First-principles data

We ran PBEsol on r2SCAN+rVV10 geometries on Sc in place of Hf at the 180° domain wall on (010) in polar orthorhombic (Pca21) HfO2 (with the tetragonal pattern kept and the polar layers in register, charge -1, defect at (0, 0, 0) of the non-polar parent's cell, one defect per 53 Å² of wall) (remark: not checked against measurements; uncorrected for its images' field, which can attract the wall) and found that its energy of attraction between the defect and the domain wall (negative if they repel) is 0.001 eV and its magnitude of the defect energy difference between the two domains is 0.001 eV.
We ran PBEsol on r2SCAN+rVV10 geometries on the Zr_Hf point defect in Pca21-HfO2, located at the 90° domain wall (head-to-tail configuration, wall plane (011)) (twin by axis permutation (a,c,b), exchanging b and c, net defect charge 0, position (0, 0, 0) in the nonpolar prototype cell, A_wall = 74 Å² per defect) (remark: not checked against measurements) and found that its energy of attraction between the defect and the domain wall (negative if they repel) is 0.001 eV and its magnitude of the defect energy difference between the two domains is 0.001 eV.
When Sc in place of Hf paired with a vacancy of O at the 180° domain wall on (010) in polar orthorhombic (Pca21) Hf0.5Zr0.5O2 (with the tetragonal pattern reversed and the polar layers in register, which is locally Pbca, cations ordered in planes that alternate along c, charge +1, defect at (0, 0, 0) and (0.25, -0.25, 0.25) of the non-polar parent's cell, 3-fold O site, one defect per 53 Å² of wall) is calculated with HSE06 on r2SCAN+rVV10 geometries (remark: not checked against measurements; uncorrected for its images' field, which can attract the wall), the energy of attraction between the defect and the domain wall (negative if they repel) is 0.003 eV and the magnitude of the defect energy difference between the two domains is 0.001 eV.
When substitutional hafnium at the Zr site in the 180° polarization domain wall lying on (110) in Pca2_1 Hf0.5Zr0.5O2 (with the tetragonal pattern reversed and the polar layers in register, cations ordered in planes that alternate along c, charge 0, defect at (0, 0.5, 0.5) of the non-polar parent's cell, one defect per 74 Å² of wall) is calculated with r2SCAN+rVV10 (remark: not checked against measurements), the energy of attraction between the defect and the domain wall (negative if they repel) is 0.006 eV and the magnitude of the defect energy difference between the two domains is 0.001 eV.
We ran HSE06 on r2SCAN+rVV10 geometries on an Si_Al + C_N complex at the (21-30)-plane 180° domain wall in wurtzite AlN (stepped IDB* (a kink each 2½ cells), propagating through movement of those kinks, net defect charge 0, defect coordinates (0.333, 0.667, 0) and (0.333, 0.667, -0.5) referred to the cell of the nonpolar parent phase, one defect in each 82 Å² of wall) (remark: not checked against measurements) and found that its energy of attraction between the defect and the domain wall (negative if they repel) is 0.106 eV and its magnitude of the defect energy difference between the two domains is 0.745 eV.
We ran r2SCAN+rVV10 on N_O substitutional defect at the 180° DW on (100) in tetragonal PbTiO3 (film lattice parameters a and b pinned to SrTiO3, defect charge -1, on site (0.5, 0.5, 0) of the non-polar prototype cell, one defect in every 65 Å² of wall plane) (remark: not checked against measurements; uncorrected for its images' field, which can attract the wall) and found that its energy of attraction between the defect and the domain wall (negative if they repel) is 0.150 eV and its magnitude of the defect energy difference between the two domains is 0.001 eV.
We ran r2SCAN on r2SCAN+rVV10 geometries on Zr in place of Ga at the 180° domain wall on (21-30) in wurtzite GaN (an IDB* with a kink every 2½ cells, whose step moves those kinks, charge +1, one defect per 87 Å² of wall) (remark: not checked against measurements; uncorrected for its images' field, which can attract the wall) and found that its energy of attraction between the defect and the domain wall (negative if they repel) is 0.137 eV and its magnitude of the defect energy difference between the two domains is 0.000 eV.
We ran PBEsol on r2SCAN+rVV10 geometries on Al in place of Zr paired with a vacancy of O at the 180° domain wall on (010) in polar orthorhombic (Pca21) ZrO2 (with the tetragonal pattern reversed and the polar layers in register, which is locally Pbca, charge +1, defect at (0, 0, 0) and (0.25, -0.25, 0.25) of the non-polar parent's cell, 3-fold O site, one defect per 54 Å² of wall) (remark: not checked against measurements; uncorrected for its images' field, which can attract the wall) and found that its energy of attraction between the defect and the domain wall (negative if they repel) is -0.003 eV and its magnitude of the defect energy difference between the two domains is 0.001 eV.
We ran LDA on r2SCAN+rVV10 geometries on substitutional strontium at the Hf site in the 180° polarization domain wall lying on (100) in Pca2_1 Hf0.5Zr0.5O2 (with the tetragonal pattern reversed and the polar layers in register, cations ordered in planes that alternate along c, charge -2, defect at (0, 0, 0) of the non-polar parent's cell, one defect per 51 Å² of wall) (remark: not checked against measurements; uncorrected for its images' field, which can attract the wall) and found that its energy of attraction between the defect and the domain wall (negative if they repel) is 0.277 eV and its magnitude of the defect energy difference between the two domains is 0.003 eV.
We ran HSE06 on r2SCAN+rVV10 geometries on Ti in place of Al at the 180° domain wall on (10-10) in wurtzite AlN (the zigzag inversion boundary IDB*, charge +1, one defect per 93 Å² of wall) (remark: not checked against measurements; uncorrected for its images' field, which can attract the wall) and found that its energy of attraction between the defect and the domain wall (negative if they repel) is 0.070 eV and its magnitude of the defect energy difference between the two domains is 0.000 eV.
We ran r2SCAN+rVV10 on B on the Al site at the 180° domain boundary on the (10-10) plane in wurtzite AlN (IDB* zigzag wall, q = 0, 93 Å² of wall per defect) (remark: not checked against measurements) and found that its energy of attraction between the defect and the domain wall (negative if they repel) is 0.158 eV and its magnitude of the defect energy difference between the two domains is 0.000 eV.
When O on the N site at the 180° domain boundary on the (10-10) plane in wurtzite AlN (IDB* zigzag wall, q = +1, 93 Å² of wall per defect) is calculated with r2SCAN+rVV10 (remark: not checked against measurements; uncorrected for its images' field, which can attract the wall), the energy of attraction between the defect and the domain wall (negative if they repel) is 0.135 eV and the magnitude of the defect energy difference between the two domains is 0.000 eV.
When the Gd_Hf point defect in Pca21-HfO2, located at the 90° domain wall (head-to-tail configuration, wall plane (011)) (twin by axis permutation (a,c,b), exchanging b and c, net defect charge -1, position (0.5, 0.5, 0) in the nonpolar prototype cell, A_wall = 74 Å² per defect) is calculated with HSE06 on r2SCAN+rVV10 geometries (remark: not checked against measurements; the two domains differ here, though by symmetry they shouldn't; the periodic cell distorts the wall's potential step; the wall slides freely from some places; uncorrected for its images' field, which can attract the wall), the energy of attraction between the defect and the domain wall (negative if they repel) is 0.177 eV.
When substitutional nitrogen at the O site in the 180° polarization domain wall lying on (010) in Pca2_1 HfO2 (with the tetragonal pattern reversed and the polar layers in register, which is locally Pbca, at +1% biaxial strain across the polar axis, charge -1, defect at (0.25, 0.75, 0.25) of the non-polar parent's cell, 3-fold O site, one defect per 53 Å² of wall) is calculated with PBEsol on r2SCAN+rVV10 geometries (remark: not checked against measurements; uncorrected for its images' field, which can attract the wall), the energy of attraction between the defect and the domain wall (negative if they repel) is 0.061 eV and the magnitude of the defect energy difference between the two domains is 0.000 eV.
We ran LDA on r2SCAN+rVV10 geometries on a vacancy of O at the 180° domain wall on (010) in polar orthorhombic (Pca21) HfO2 (with the tetragonal pattern reversed and the polar layers in register, which is locally Pbca, at +1% biaxial strain across the polar axis, charge 0, defect at (0.25, 0.25, 0.25) of the non-polar parent's cell, 4-fold O site, one defect per 53 Å² of wall) (remark: not checked against measurements) and found that its energy of attraction between the defect and the domain wall (negative if they repel) is 0.014 eV and its magnitude of the defect energy difference between the two domains is 0.000 eV.
When paired Sc_Ga and V_N at the 180° DW on (10-10) in wz-GaN (zigzag inversion domain boundary IDB*, charge state +1, defect at fractional coordinates (0.333, 0.667, 0) and (-0.333, 0.333, 0) of the non-polar parent cell, one defect per 99 Å² of wall) is calculated with r2SCAN on r2SCAN+rVV10 geometries (remark: not checked against measurements; uncorrected for its images' field, which can attract the wall), the energy of attraction between the defect and the domain wall (negative if they repel) is 0.395 eV and the magnitude of the defect energy difference between the two domains is 0.000 eV.
When Mn_Ti substitutional defect at the 180° DW on (100) in tetragonal PbTiO3 (film lattice parameters a and b pinned to SrTiO3, defect charge 0, on site (0.5, 0.5, 0.5) of the non-polar prototype cell, one defect in every 65 Å² of wall plane) is calculated with r2SCAN+rVV10 (remark: not checked against measurements), the energy of attraction between the defect and the domain wall (negative if they repel) is 0.103 eV and the magnitude of the defect energy difference between the two domains is 0.001 eV.
When Ga on the Al site at the 180° domain boundary on the (21-30) plane in wurtzite AlN (IDB* wall with one kink per 2.5 unit cells, moving by kink propagation, q = 0, wall area per defect 82 Å²) is calculated with PBEsol on r2SCAN+rVV10 geometries (remark: not checked against measurements), the energy of attraction between the defect and the domain wall (negative if they repel) is 0.001 eV and the magnitude of the defect energy difference between the two domains is 0.000 eV.
When Li on the Zn site at the 180° domain boundary on the (21-30) plane in wurtzite ZnO (IDB* wall with one kink per 2.5 unit cells, moving by kink propagation, q = -1, wall area per defect 89 Å²) is calculated with LDA on r2SCAN+rVV10 geometries (remark: not checked against measurements; uncorrected for its images' field, which can attract the wall), the energy of attraction between the defect and the domain wall (negative if they repel) is 0.058 eV and the magnitude of the defect energy difference between the two domains is 0.000 eV.
We ran r2SCAN on r2SCAN+rVV10 geometries on Sc on the Al site at the 180° domain boundary on the (21-30) plane in wurtzite AlN (IDB*-type domain wall, kink period 2½ cells, stepping by propagation of existing kinks, biaxially strained -2% normal to the polar direction, charge 0, one defect for every 81 Å² of wall) (remark: not checked against measurements) and found that its energy of attraction between the defect and the domain wall (negative if they repel) is 0.038 eV and its magnitude of the defect energy difference between the two domains is 0.000 eV.
When substitutional yttrium at the Hf site in the 180° polarization domain wall lying on (110) in Pca2_1 HfO2 (with the tetragonal pattern reversed and the polar layers in register, charge -1, defect at (0, 0, 0) of the non-polar parent's cell, one defect per 73 Å² of wall) is calculated with LDA on r2SCAN+rVV10 geometries (remark: not checked against measurements; uncorrected for its images' field, which can attract the wall), the energy of attraction between the defect and the domain wall (negative if they repel) is 0.043 eV and the magnitude of the defect energy difference between the two domains is 0.001 eV.
We ran r2SCAN on r2SCAN+rVV10 geometries on yttrium replacing hafnium paired with a vacancy of oxygen at the 180-degree domain wall on (010) in polar orthorhombic (Pca21) Hf0.5Zr0.5O2 (with the tetragonal pattern reversed and the polar layers in register, which is locally Pbca, cations ordered in planes that alternate along c, charge +1, defect at (0, 0, 0) and (0.25, -0.25, 0.25) of the non-polar parent's cell, 3-fold O site, one defect per 53 Å² of wall) (remark: not checked against measurements; uncorrected for its images' field, which can attract the wall) and found that its energy of attraction between the defect and the domain wall (negative if they repel) is 0.035 eV and its magnitude of the defect energy difference between the two domains is 0.000 eV.
When Si on the Al site at the 180° domain boundary on the (10-10) plane in wurtzite AlN (zigzag inversion domain boundary IDB*, +2% biaxial strain in the basal plane, charge state +1, one defect per 93 Å² of wall area) is calculated with HSE06 on r2SCAN+rVV10 geometries (remark: not checked against measurements; uncorrected for its images' field, which can attract the wall), the energy of attraction between the defect and the domain wall (negative if they repel) is 0.079 eV and the magnitude of the defect energy difference between the two domains is 0.000 eV.
When Ba on the Al site at the 180° domain boundary on the (10-10) plane in wurtzite AlN (IDB* zigzag wall, q = -1, 93 Å² of wall per defect) is calculated with HSE06 on r2SCAN+rVV10 geometries (remark: not checked against measurements; a deeper place may be missing; uncorrected for its images' field, which can attract the wall), the energy of attraction between the defect and the domain wall (negative if they repel) is 0.108 eV.